First-principles data

With r²SCAN, we obtain for Sr₂CuSO₆ (I4/m) a volumetric mass density of 5.540 g cm⁻³, an average nearest-neighbor distance ⟨dNN⟩ of 1.898 angstrom, a lattice parameter a of 5.190 angstrom, a lattice parameter c of 8.163 angstrom and an average distance from the S site to its 6 nearest neighbors of 1.698 angstrom.

Calculations on Mg2Cd4Se2S3Te (Cm) (+1.8% shear strain between [100] and [010]) with SevenNet-l3i5+D3(BJ) (machine-learned potential) yield a strain-induced change in total energy of 0.431 meV atom⁻¹ and a τ_shear of 0.284 GPa.

Calculations on FePd₂Cu (I4/mmm) (up-down-up-down spin configuration) with WC yield a maximum local spin moment of 3.190 μB and an energy relative to the FM-initialized state of 139.6 meV per Fe atom.

With HSE, we obtain for h-WO₃ (P6/mmm) (+2% (11-20) biaxial strain) (remark: doubtful) a mh* (harmonic average over directions) of 1.834 mₑ.

Calculations on V2Pt3S4Se6 (P3m1) with r2SCAN+D3(BJ) yield an average DOS within approximately ±0.4 eV of the Fermi level of 0.432 states/eV per atom, a spin polarization P close to the Fermi level of 68.26 % and a maximum local spin moment of 1.526 μB.

With r²SCAN, we obtain for MoB (I41/amd) a C33 of 584.0 GPa, a C44 of 227.8 GPa, a VRH Poisson's ratio of 0.225, a polycrystalline P-wave velocity of 8.466 km s⁻¹, a polycrystalline transverse sound velocity of 5.045 km s⁻¹ and a Debye temperature ΘD from the average sound velocity of 764.4 K. As measured, MoB (phase not stated) has a Debye temperature of 553 K (calorimetric, low-temperature specific heat).

With r²SCAN, we obtain for BaSnZrTiO₆ (P4mm) (-0.75% (001) biaxial strain) an out-of-plane strain ε⊥ for the (001) orientation of 1.504 %.

With GGA-PBEsol, we obtain for ordered Hf₀.₅Zr₀.₅IrCoIn (P-4m2) a lattice parameter a of 4.482 angstrom, a lattice parameter c of 6.352 angstrom, a volumetric mass density of 13.03 g cm⁻³, an average nearest-neighbor distance ⟨dNN⟩ of 2.742 angstrom, a shortest bond length from In to its first coordination sphere of 2.737 angstrom and a largest In–ligand distance in the first coordination shell of 2.757 angstrom.

Calculations on NaBaHfNbO₆ (F-43m) with SevenNet-l3i5+D3(BJ) (machine-learned potential) yield a lowest zone-center optical phonon frequency (negative if imaginary) of -50.96 cm^-1.

Calculations on LaY₄Cd₅ (P4/mmm) with TASK yield a calculated bandgap energy of 0.00 eV.

With PET-OMat-S (machine-learned potential), we obtain for Al4B3P7 (Imm2) (remark: without LO-TO splitting) a top zone-centre optical mode of 664 cm^-1.

With HISS, we obtain for Fe2CoB2 (P4/mbm) a calculated bandgap energy of 0.00 eV.

Calculations on Nb₂Rh₂GaBi (I-42d) with HSE (remark: doubtful) yield a CBM effective mass of 0.25 mₑ.

Calculations on TiFeIr₆ (P-6m2) with SevenNet-0 (machine-learned potential) (remark: not the ground state) yield a B0 of 299 GPa.

Calculations on Ag2UF6 (P-62m) with HSE yield a calculated bandgap energy of 3.04 eV.

Calculations on Ti₅VSn₂O₂ (Amm2) with GGA-PBEsol yield an atomic volume of 14.4 Å³ per atom.

Calculations on Na₂PdF₃Cl (Amm2) with DD-r2SCANH yield a calculated smallest direct gap of 4.046 eV.

With optB88-vdW, we obtain for Zr2IrRu3 (R-3m) (+0.75% biaxial strain in the (0001) plane) a calculated bandgap energy of 0.00 eV.

With GGA-PBEsol, we obtain for Rb₂NaAuH₆ (I4/mmm) a C33 of 18.85 GPa, a C44 of 9.58 GPa, a VRH Poisson's ratio of 0.207, a polycrystalline P-wave velocity of 2.662 km s⁻¹, a polycrystalline transverse sound velocity of 1.619 km s⁻¹ and a Debye temperature ΘD from the average sound velocity of 208.3 K.

With MGGAC, we obtain for WCo (Pm-3m) (remark: not the ground state) an average DOS within approximately ±0.2 eV of the Fermi level of 0.637 states/eV per atom, an average Fermi velocity of 5.056 10⁵ m/s, a spin polarization P close to the Fermi level of 14.82 % and a maximum local spin moment of 1.872 μB.

Calculations on FeRh₄ZnIn₂ (P4/mmm) with GGA-PBEsol yield an atomic volume of 14.7 Å³ per atom.

Calculations on RbF5 (I41/amd) (on the lattice of KF5) with optB88-vdW yield a mh* (harmonic average over directions) of 0.407 mₑ.

With HSE, we obtain for U₂Cu₂In (P4/mbm) (remark: not the ground state) a total magnetic moment per atom of 1.32 Bohr magnetons per atom.

Calculations on Y₃Pd₂Al₇ (R-3m) with PET-MAD-S 1.6 (machine-learned potential) yield a lowest zone-center optical phonon frequency (negative if imaginary) of 103.3 cm^-1.